Calculations on regular network In-O bond near the interface of a-In3GaZn2O8 with an a-Al2O3 overlayer (3.3 Å into the amorphous In3GaZn2O8 from interface 2, total charge 0, reaction: In-O + H2 → In-H + H-O) with r2SCAN meta-GGA (remark: one path at one site in one model; the bonds that change differ from those named; an end point may not be fully relaxed; not checked against measurements) yield an energy of the initial state relative to the neutral site alone and H2 in the gas of 0.49 eV.
With RPBE, we obtain for regular network Al-O bond near the interface of a-InGaZnO4 with an a-Al2O3 overlayer (0.3 Å into the amorphous InGaZnO4 from interface 1, total charge 0, reaction: among the atoms of Al-O + H2, a step that breaks In-O, Zn-O, Zn-O and H-H and forms Zn-O, Zn-H, Zn-O and O-H) (remark: one path at one site in one model; not checked against measurements) an energy of the initial state relative to the neutral site alone and H2 in the gas of 0.84 eV and an energy of the final state relative to the neutral site alone and H2 in the gas of 1.67 eV.
With HSE06 hybrid DFT, we obtain for V_O near the a-HfO2/a-In2O3 interface (1.0 Å into the amorphous HfO2 from interface 1, total charge 0, reaction: the O vacancy + H2 → 2 H on its cations) (remark: one path at one site in one model; an end point may not be fully relaxed; may include a change elsewhere in the stack; the path dips below its start; not checked against measurements) an energy of the initial state relative to the neutral site alone and H2 in the gas of 0.88 eV.
Calculations on V_O defect in the interface region of SiO2 on Si(001) (0.0 Å into the Si from interface 1, total charge 0, reaction: Si-Si + H2 → Si-H + H-Si) with RPBE (remark: one path at one site in one model; the reactants have a lower arrangement; not checked against measurements) yield an energy of the initial state relative to the neutral site alone and H2 in the gas of 1.13 eV.
Calculations on V_O near the a-Al2O3/a-InGaZn4O7 interface (0.2 Å into the amorphous InGaZn4O7 from interface 2, total charge 0, reaction: the O vacancy + H2 → 2 H on its cations) with HSE06 hybrid DFT (remark: one path at one site in one model; an end point may not be fully relaxed; not checked against measurements) yield an energy of the initial state relative to the neutral site alone and H2 in the gas of 0.33 eV and an energy of the transition state relative to the neutral site alone and H2 in the gas of 1.08 eV.
Calculations on regular network Zn-O bond near the interface of a-InGa3Zn2O8 with an a-Al2O3 overlayer (1.6 Å into the amorphous InGa3Zn2O8 from interface 1, total charge 0, reaction: Zn-O + H2 → Zn-H + H-O) with HISS (remark: one path at one site in one model; not checked against measurements) yield an energy of the initial state relative to the neutral site alone and H2 in the gas of 0.90 eV, an energy of the transition state relative to the neutral site alone and H2 in the gas of 1.39 eV and an energy of the final state relative to the neutral site alone and H2 in the gas of 1.06 eV.
Calculations on V_O near the a-HfO2/a-InGaZn4O7 interface (0.9 Å into the amorphous InGaZn4O7 from interface 2, total charge 0, reaction: the O vacancy + H2 → 2 H on its cations) with r2SCAN meta-GGA (remark: one path at one site in one model; not checked against measurements) yield an energy of the initial state relative to the neutral site alone and H2 in the gas of 0.66 eV and an energy of the final state relative to the neutral site alone and H2 in the gas of 0.29 eV.
With r2SCAN meta-GGA, we obtain for an O vacancy near the interface of amorphous HfO2 on amorphous SiO2 (1.2 Å into the amorphous HfO2 from interface 1, total charge 0, reaction: the O vacancy + H2 → 2 H on its cations) (remark: one path at one site in one model; the H2 is bound to the site; not checked against measurements) an energy of the initial state relative to the neutral site alone and H2 in the gas of 0.50 eV, an energy of the transition state relative to the neutral site alone and H2 in the gas of 0.59 eV and an energy of the final state relative to the neutral site alone and H2 in the gas of -1.31 eV.